Computed values

Ti2VSi6 [C222], (001)-oriented surface, t_film = 6.5 Å / r2SCAN / average distance from each atom to its closest neighbor: 2.517 angstrom / film thickness measured between the outermost atomic centers: 4.377 angstrom / shortest interatomic contact: 2.490 angstrom
ScAu, (110) slab, thickness ≈ 14 Å, Ti substituted for the outermost Sc / PBEsol / average distance from each atom to its closest neighbor: 2.820 angstrom / thickness between the outermost atoms: 11.71 angstrom / distance from a substituted site to the nearest host atom in the film: 2.831 angstrom
Cd2HgS2Te [I-4m2], (100)-oriented surface, t_film = 10.8 Å / HSE06 / average distance from each atom to its closest neighbor: 2.565 angstrom / film thickness measured between the outermost atomic centers: 9.462 angstrom / shortest interatomic contact: 2.478 angstrom
HgZn4SeTe4 [R3m], (11-20)-oriented surface, t_film = 4.3 Å / HSE06 / average distance from each atom to its closest neighbor: 2.544 angstrom / film thickness measured between the outermost atomic centers: 3.014 angstrom / shortest interatomic contact: 2.391 angstrom
Ca4Mg5Sc [P4/mmm], (110)-oriented surface, t_film = 10.7 Å / r2SCAN / average distance from each atom to its closest neighbor: 3.242 angstrom / film thickness measured between the outermost atomic centers: 8.538 angstrom / shortest interatomic contact: 2.966 angstrom
NaAuC2 [P4/mmm], (110) surface, 13.1 Å film / HSE06 / average distance from each atom to its closest neighbor: 1.794 angstrom / film thickness measured between the outermost atomic centers: 10.85 angstrom / shortest interatomic contact: 1.234 angstrom
Ta5Rh4Pt [P4/mmm], (110)-oriented surface, t_film = 8.0 Å / r2SCAN / average distance from each atom to its closest neighbor: 2.666 angstrom / film thickness measured between the outermost atomic centers: 6.039 angstrom / shortest interatomic contact: 2.609 angstrom
La2CrGa6 [Fm-3m], (110) surface, 6.3 Å film / r2SCAN (remark: not the ground state) / average distance from each atom to its closest neighbor: 2.710 angstrom / film thickness measured between the outermost atomic centers: 5.819 angstrom / shortest interatomic contact: 2.504 angstrom
CuAsTe3 [Cmc21], (110)-oriented surface, t_film = 12.4 Å / r2SCAN / average distance from each atom to its closest neighbor: 2.619 angstrom / film thickness measured between the outermost atomic centers: 11.06 angstrom / shortest interatomic contact: 2.520 angstrom
In4SbSe3 [I4/mmm], (100)-oriented surface, t_film = 8.8 Å / r2SCAN / average distance from each atom to its closest neighbor: 2.891 angstrom / film thickness measured between the outermost atomic centers: 6.415 angstrom / shortest interatomic contact: 2.839 angstrom
CrIr5 [Amm2], (110)-oriented surface, t_film = 5.7 Å / PBEsol (remark: doubtful) / average distance from each atom to its closest neighbor: 2.543 angstrom / film thickness measured between the outermost atomic centers: 4.364 angstrom / shortest interatomic contact: 2.466 angstrom
Sn2S3Se [Cm], sheet, 2 layers / r2SCAN+D3(BJ) / average distance from each atom to its closest neighbor: 2.592 angstrom / thickness between the outermost atoms: 9.134 angstrom / average interlayer distance d: 6.058 angstrom
PtAgCu5Al [R3m], (11-20)-oriented surface, t_film = 6.2 Å / r2SCAN / average distance from each atom to its closest neighbor: 2.503 angstrom / film thickness measured between the outermost atomic centers: 4.468 angstrom / shortest interatomic contact: 2.428 angstrom
Sc2HfZn6 [P6/mmm], (10-10) surface, 19.3 Å film / r2SCAN / average distance from each atom to its closest neighbor: 2.627 angstrom / film thickness measured between the outermost atomic centers: 17.26 angstrom / shortest interatomic contact: 2.456 angstrom
CdSn3Se4 [R-3m], (10-10)-oriented surface, t_film = 6.0 Å / PBEsol / average distance from each atom to its closest neighbor: 2.678 angstrom / film thickness measured between the outermost atomic centers: 5.870 angstrom / shortest interatomic contact: 2.508 angstrom
Sc6RuCo [I4/mmm], (100)-oriented surface, t_film = 6.7 Å / PBEsol / average distance from each atom to its closest neighbor: 2.729 angstrom / film thickness measured between the outermost atomic centers: 4.484 angstrom / shortest interatomic contact: 2.514 angstrom
Mg4Cu2Zn [R-3m], (0001)-oriented surface, t_film = 7.0 Å / r2SCAN / average distance from each atom to its closest neighbor: 2.694 angstrom / film thickness measured between the outermost atomic centers: 5.494 angstrom / shortest interatomic contact: 2.653 angstrom
Zr3Cr2N5 [C2/m], (100) surface, 13.1 Å film / PBEsol / average distance from each atom to its closest neighbor: 2.082 angstrom / film thickness measured between the outermost atomic centers: 12.09 angstrom / shortest interatomic contact: 1.960 angstrom
BaAu2 [I41/amd], (100)-oriented surface, t_film = 8.9 Å / r2SCAN / average distance from each atom to its closest neighbor: 2.908 angstrom / film thickness measured between the outermost atomic centers: 6.640 angstrom / shortest interatomic contact: 2.684 angstrom
Sr2RuCuO6 [I4/m], (100)-oriented surface, t_film = 10.5 Å / PBEsol / average distance from each atom to its closest neighbor: 1.982 angstrom / film thickness measured between the outermost atomic centers: 9.934 angstrom / shortest interatomic contact: 1.763 angstrom
ZrBi [P4/nmm], (100)-oriented surface, t_film = 11.9 Å / r2SCAN / average distance from each atom to its closest neighbor: 2.945 angstrom / film thickness measured between the outermost atomic centers: 10.65 angstrom / shortest interatomic contact: 2.853 angstrom
BaAu4As2, (100) film, about 12 Å thick (on the ordered crystal's own axes), with Cu for the outermost Au / PBEsol / average distance from each atom to its closest neighbor: 2.601 angstrom / thickness between the outermost atoms: 11.16 angstrom / distance from a substituted site to the nearest host atom in the film: 2.320 angstrom
CoNi2 [Immm], (001) surface, 11.0 Å film / PBEsol / average distance from each atom to its closest neighbor: 2.395 angstrom / film thickness measured between the outermost atomic centers: 9.615 angstrom / shortest interatomic contact: 2.363 angstrom
MnCoS2 [P-4m2], nanosheet, thickness 1 layer / r2SCAN+D3(BJ) / average distance from each atom to its closest neighbor: 2.164 angstrom / thickness between the outermost atoms: 2.463 angstrom / a-axis lattice constant: 3.558 angstrom
manganese ditelluride [P-3m1], nanosheet, thickness 1 layer / rVV10 / average distance from each atom to its closest neighbor: 2.697 angstrom / thickness between the outermost atoms: 3.186 angstrom / a-axis lattice constant: 3.770 angstrom
LaCu2InGe [P4/nmm], (100)-oriented surface, t_film = 8.5 Å / r2SCAN / average distance from each atom to its closest neighbor: 2.605 angstrom / film thickness measured between the outermost atomic centers: 6.773 angstrom / shortest interatomic contact: 2.372 angstrom
Ru4Rh [P-3m1], (10-11) surface, 9.3 Å film / r2SCAN / average distance from each atom to its closest neighbor: 2.581 angstrom / film thickness measured between the outermost atomic centers: 8.694 angstrom / shortest interatomic contact: 2.506 angstrom
Bi3PS3 [P21/m], (010) surface, 8.1 Å film / PBEsol / average distance from each atom to its closest neighbor: 2.606 angstrom / film thickness measured between the outermost atomic centers: 6.326 angstrom / shortest interatomic contact: 2.541 angstrom
MoRuGe [P-6m2], (11-20) surface, 4.2 Å film / r2SCAN / average distance from each atom to its closest neighbor: 2.539 angstrom / film thickness measured between the outermost atomic centers: 2.681 angstrom / shortest interatomic contact: 2.510 angstrom
Zr2AlC [R-3m], (11-20)-oriented surface, t_film = 4.9 Å / r2SCAN / average distance from each atom to its closest neighbor: 2.359 angstrom / film thickness measured between the outermost atomic centers: 3.163 angstrom / shortest interatomic contact: 2.172 angstrom
ThNiSi [I41md], (110)-oriented surface, t_film = 5.7 Å / r2SCAN / average distance from each atom to its closest neighbor: 2.451 angstrom / film thickness measured between the outermost atomic centers: 4.177 angstrom / shortest interatomic contact: 2.238 angstrom
TaIrZn2 [I-4m2], (100)-oriented surface, t_film = 10.4 Å / r2SCAN / average distance from each atom to its closest neighbor: 2.604 angstrom / film thickness measured between the outermost atomic centers: 8.768 angstrom / shortest interatomic contact: 2.533 angstrom